Calculated properties

According to PBEsol, Cd at the Y position (site 1 of 2) in cubic Y<sub>2</sub>O<sub>3</sub> (site fraction 1/16) has a substitution energy of 8.23 eV.

According to LDA, K at the Mo position in trigonal MoP (P3m1, #156) (site fraction 1/18) (remark: doubtful: it includes the strain energy of another functional's geometry) has a substitution energy of 5.14 eV.

According to MACE-MPA-0 (machine-learned potential), Sn substituting for Sb (site 4 of 5) in Ga3Al3PSb5 (Pmm2) (1 in 10) has a substitution energy of 0.68 eV.

According to MACE-MPA-0 (machine-learned potential), Zn at the Cu position in tetragonal Cu<sub>4</sub>RbSe<sub>3</sub> (P4/mmm, #123) (site fraction 1/16) has a substitution energy of -0.75 eV.

At the r2SCAN+D3(BJ)-ATM level, Bi at the Sn position in trigonal Sn<sub>2</sub>Ga<sub>3</sub>PtCa<sub>3</sub> (P31m, #157) (site fraction 1/6) (remark: doubtful: it includes the strain energy of another functional's geometry) shows a substitution energy of -0.32 eV.

At the PET-OMat-S+D3(BJ) (machine-learned potential) level, Sn substituting for Zr (site 1 of 2) in BaSr3Zr4O12 (Pm) (1 in 8) shows a substitution energy of 5.10 eV.

At the r2SCAN+rVV10 level, Mg at the In position (next to 1 As and 3 Sb) in trigonal AlInAsSb (P3m1, #156) (site fraction 1/8) shows a substitution energy of -0.27 eV.

At the PET-OMAD-S (machine-learned potential) level, Mg at the Li position in tetragonal SnSrLi<sub>2</sub>Se<sub>4</sub> (I-42m, #121) (site fraction 1/8) shows a substitution energy of 0.09 eV.

At the PBEsol level, Sc at the Pd position in cubic InPd<sub>3</sub> (Pm-3m, #221) (site fraction 1/24) shows a substitution energy of -2.22 eV.

According to optB88-vdW, W at the Mo position in rhombohedral Al<sub>3</sub>Mo<sub>2</sub>V<sub>2</sub> (R-3m, #166) (site fraction 1/8) (remark: doubtful: it includes the strain energy of another functional's geometry) has a substitution energy of 0.32 eV.

At the r²SCAN level, Ti at the Mo position in cubic Ni<sub>5</sub>Mo (F-43m, #216) (site fraction 1/4) shows a substitution energy of -1.83 eV.

At the r2SCAN+SOC level, Au at the Rh position in rhombohedral InZnRhSr (R3m, #160) (site fraction 1/8) (remark: doubtful: it includes the strain energy of another functional's geometry) shows a substitution energy of -0.31 eV.

According to PET-OMAD-S (machine-learned potential), Pt at the Cu position in tetragonal CuRh<sub>2</sub>Zr (P4/mmm, #123) (site fraction 1/8) has a substitution energy of -0.82 eV.

At the PBEsol level, In at the Ir position in D019 Ir<sub>3</sub>Mo (site fraction 1/18) shows a substitution energy of 1.77 eV.

At the MACE-MPA-0 (machine-learned potential) level, Cl at the Te position in monoclinic HgAg<sub>2</sub>GeS<sub>3</sub>Te (Cm, #8) (site fraction 1/4) shows a substitution energy of -0.79 eV.

At the r²SCAN level, Ge at the Bi position in rhombohedral BiTlLiCs (R3m, #160) (site fraction 1/8) shows a substitution energy of 1.35 eV.

At the SevenNet-l3i5 (machine-learned potential) level, B substituting for O in Sr3MgO (Pm-3m) (1 in 8) shows a substitution energy of 6.94 eV.

At the r²SCAN level, Ta at the Zr position in monoclinic ZrAg<sub>2</sub>Rb<sub>2</sub>S<sub>2</sub>Se<sub>2</sub> (C2, #5) (site fraction 1/4) shows a substitution energy of 2.85 eV.

At the PET-OMat-S (machine-learned potential) level, Cl at the S position in orthorhombic Lu<sub>2</sub>S<sub>2</sub>Te (Immm, #71) (site fraction 1/10) shows a substitution energy of 0.35 eV.

According to r²SCAN, Al substituting for Si (next to 3 Co and 1 Ni) in TaCoNiSi3 (R3m) (1 in 12) has a substitution energy of 0.50 eV.

According to MACE-MPA-0 (machine-learned potential), In substituting for Cu in stannite Cu2HgSiTe4 (I-42m) (1 in 8) has a substitution energy of 0.39 eV.

At the LDA level, Bi substituting for Nb in Nb3Ir (Pm-3n) (1 in 24) (remark: doubtful: it includes the strain energy of another functional's geometry) shows a substitution energy of 1.83 eV.

According to PBEsol, In at the Hg position in orthorhombic Hg<sub>2</sub>MgS<sub>3</sub> (Imm2, #44) (site fraction 1/10) has a substitution energy of -0.34 eV.

At the r²SCAN level, Cu at the In position in cubic InTe (Fm-3m, #225) (site fraction 1/16) (remark: doubtful) shows a substitution energy of 0.82 eV.